rev-vdW-DF2 predicts that the reaction Ni(Cp)* → Ni* + (Cp)* on Si-terminated NiSi2(111) (remark: this method puts whole depositions too far uphill) has a reaction energy for separately adsorbed reactants and products of 0.28 eV.